When V_Si near the interface of SiO2 on the 4H polytype of SiC, (11-20) face (4H-SiC side of interface 1, 0.7 Å deep, C_3O_1 site) is calculated with HSE (remark: one site in one model; one charge is only metastable; the defect moves or rebonds away from this site; includes a wider rearrangement of the stack; its rebonding leaves an atom further out short of a bond; this method missed its lab check; includes rebonding), the E_opt(-2 → -1) above EV of 4H-SiC is 1.78 eV, the reorganisation energy released in charge state -1 after vertical charge transition from -2 is 1.54 eV and the ΔQ between the relaxed geometries of charge states -1 and -2 is 20.3 amu^½ Å.